Calculated properties

4H-SiC (P63mc), B on C's site next to a vacancy of C, on the quasi-cubic site of C and the quasi-cubic site of C, net spin 1 μB at charge 0 and 0 μB at charge -1; DD-r2SCAN (remark: a lower electronic state was found; such values missed their lab check); emission FWHM at 0 K for electron capture in charge state 0: 0.41 eV; emission bandwidth at 0 K for hole capture by a center of charge -1: 0.43 eV
hafnium zirconate (Pc, #7), Nᵢ center, net spin 0 μB at charge +5 and 1 μB at charge +4, in a metastable form at charge +5; DD-r2SCAN (remark: a lower electronic state was found; one charge is never the lowest (negative U); an unsure charge correction; a lower structure may be missing; such values missed their lab check); emission FWHM at 0 K for electron capture in charge state +5: 0.51 eV
elemental silicon, In_Si-Cᵢ associate, net spin 1 μB at charge 0 and 0 μB at charge -1; HISS (remark: such values missed their lab check); emission FWHM at 0 K for electron capture in charge state 0: 0.15 eV; emission bandwidth at 0 K for hole capture by a center of charge -1: 0.15 eV
monoclinic hafnium(IV) oxide (P2₁/c, #14), Sn_Hf-Ta_Hf associate, net spin 0 μB at charge -1 and 1 μB at charge -2, in a metastable form at charge -1; HSE06 (remark: the host also self-traps holes; such values missed their lab check); emission bandwidth at 0 K for hole capture by a center of charge -2: 0.51 eV